According to HSEsol, the (10-11) surface plane of magnesium hafnate [R-3] (8.7 Å thick) has a calculated smallest direct gap of 5.313 eV. At the DFT-HSE06 level, the (110) surface plane of gallium tantalate [C2/m] (3.6 Å thick) shows an electron affinity of 3.10 eV. According to DFT-r2SCAN, cesium tetrabromogallate [Pnma] has a lattice constant a of 12.32 Å, a lattice constant b of 7.524 Å, a lattice constant c of 10.10 Å, a density of 3.706 g/cm³, a mean distance to the nearest neighbour of 2.575 Å and a shortest distance between two atoms of 2.326 Å. At the SevenNet-0 (machine-learned potential) level, ThZr2O6 [C2/m] shows a bulk modulus of 125 GPa. At the BEEF-vdW level, the (110) surface plane of SnIn [I4$_{1}$/amd] (8.6 Å thick) (remark: doubtful: it includes the strain energy of another functional's geometry) shows a surface energy of 0.43 J/m². At the DFT-r2SCAN level, the (001) surface of Ti8Zn [I4/mmm] (3.9 Å film) shows a mean distance to the nearest neighbour of 2.652 Å, a distance between the film's outermost nuclei of 1.869 Å and a shortest distance between two atoms of 2.617 Å. At the DFT-r2SCAN level, the (110) surface plane of AgLaMgCa [P4mm] (10.6 Å thick) shows a surface energy of 0.76 J/m². At the SG4 level, a Pb-for-Al substitution (site 1 of 3) in Al$_{9}$Mg$_{5}$ [R-3m] (1 of 36 replaced) shows a density of states within about 0.4 eV of the Fermi level of 0.414 states/eV per atom. According to WC, O substituting for C in SnSi4C [P3m1] (1 in 4) has a calculated gap between filled and empty levels of 0.000 eV. According to DFT-PBEsol, the (100) surface plane of In$_{2}$GeTe$_{6}$ [C2/c] (12.4 Å thick) has a surface energy of 0.38 J/m². At the DFT-PBEsol level, a Bi-for-Si substitution in B20 iron monosilicide (1 of 16 replaced) shows a largest spin moment on one atom of 0.271 μB. At the optB88-vdW level, a (110)-oriented film of Pd$_{5}$Sc$_{4}$Ca (approximately 9 Å thick, indexed in the unit cell of the ordered structure) shows a calculated band gap of 0.00 eV.